Simulation summary

compound, case, functional, remark, result
"aqueous conversion of [Hg(NH3)3(H2O)2]²⁺ (trigonal bipyramidal, singlet) to [Hg(NH3)3(H2O)]²⁺ (tetrahedral, singlet)", atom balance closed with H2O(liq), PBE0-D3(BJ)/SMD//B3LYP-D4 with no outer waters, not checked against measurements, standard Gibbs energy change at 25 °C -7.3 kJ/mol
amorphous InZnO_x (In/Zn = 1/3), "O atom (bonded to 2 In and 2 Zn; 2.68 Å from the defect) at interstitial H (charge -1; as a hydroxyl; nearest metals Zn at 2.6 Å, In at 2.7 Å, In at 2.8 Å, Zn at 2.9 Å and Zn at 2.9 Å)", LAK on r2SCAN geometries, "such values missed their lab check; a learned potential made the glass; it may ionize in a larger cell; metals trap two of the electrons, and in HSE06 such forms are almost never as stable as charge +1", quadrupole coupling C_Q of ¹⁷O 3.17 MHz
"SiH3Cl(ads) on a-Al2O3, OH site density 7.2 /nm²", 0.90 intact molecules per nm², RPBE-D3//r2SCAN+rVV10, "not checked against measurements; one small patch, and a learned potential made the glass; the surface is metastable, as it has a lower form; a bond of the surface opens", adsorption energy (negative if bound) -0.90 eV
the gas-phase reaction GeHBr3 → GeHBr2 + Br, -, PBE0-D3(BJ), -, bond dissociation enthalpy at 298 K 313.7 kJ/mol; reaction entropy at 298 K and 1 bar 147 J/(mol K)
BCl3 on an isolated monolayer of WS2, 0.72 intact molecules per nm², r2SCAN+rVV10, not checked against measurements, adsorption energy (negative if bound) -0.36 eV
low-density non-crystalline InGaZnO4 (mass density 5.53 g/cm³), "O atom (neighbours Ga at 1.82 Å (which has 4 O), Zn at 2.02 Å (5 O), In at 2.08 Å (5 O); 2.38 Å from the defect) at an O vacancy (charge +2; the missing O was bonded to 1 In and 2 Ga; nearest metals In at 2.3 Å, Ga at 2.5 Å, Zn at 2.9 Å, Ga at 3.1 Å and Ga at 3.5 Å), convolved with a 1 eV broadening function, energies calibrated on the observed peak of ZnO", r2SCAN with half a core hole, not checked against measurements; a learned potential made the glass, peak cross-section of the O K-edge absorption (1st of 2 peaks) 1.09 Mb; peak cross-section of the O K-edge absorption (2nd of 2 peaks) 1.05 Mb
"thermal ALD of Ru on Ru(0001) from Ru(CH3)Cp(CO)2, then O3, then H2", "doses: 10 Pa for 2 s then 100 Pa for 10 s then 100 Pa for 10 s, with 5 s purges", a mean-field microkinetic model on RPBE//rev-vdW-DF2 (worse than guessing on published processes), "this model missed its lab check; the model has no sink for the precursor's carbon, so any that stays limits growth; self-limited growth", net Ru growth per cycle (200 °C) 0.75 atoms/nm²; net Ru growth per cycle (300 °C) 0.62 atoms/nm²
interstitial O in amorphous In-Ga-O with an In/Ga atomic ratio of 1/5, "at a site where it rests at charge 0 as a peroxide ion, with O bonded to Ga at 1.94 Å, Ga at 1.95 Å, and O bonded to Ga at 1.94 Å", hybrid DFT (HSE06), "a learned potential made the glass; not checked against measurements, and a related check on crystals missed; a single hole may be bound too weakly; one site in one model; includes a lasting rearrangement of the glass", effective correlation energy U -0.99 eV
"AlN(0001), with NH2 on three in four of the top Al atoms and NH3 on the rest", "reaction MoO2Br2 → MoO2Br2* (in which the surface's N-H bond parts), 1.00 nm² cell", HSE06-D3(BJ)//r2SCAN+rVV10, not checked against measurements; the polar slab has an unscreened field, "reaction energy (from the separated reactants to the adsorbed products, with the surface annealed) -1.03 eV"
the gas-phase dissociative electron attachment e⁻ + AlCl → Al + Cl⁻, -, PBE0-D3(BJ)//ωB97X-D3(BJ), not checked against measurements, thermochemical threshold energy at 0 K 1.58 eV
wurtzite GaN with 8.33% Y on the cation sublattice, "(0001) monodomain film, in-plane biaxial strain 0%, a single quasi-random Ga44Y4N48 configuration", DFT-PBEsol, not checked against measurements, "piezoelectric constant e33 1.10 C/m²; piezoelectric constant e31 -0.50 C/m²; piezoelectric constant e15 -0.30 C/m²; piezoelectric constant e31,f of a clamped film -0.87 C/m²"
N_O in amorphous In-Ga-Zn-O (In:Ga:Zn = 1:1:2), "O site with Ga–O = 1.83 Å and Zn–O = 1.95, 1.97, 2.05 Å before defect formation", HISS, "a learned potential made the glass; not checked against measurements, and a related check on crystals missed; a single hole may be bound too weakly; one site in one model", effective correlation energy U 0.47 eV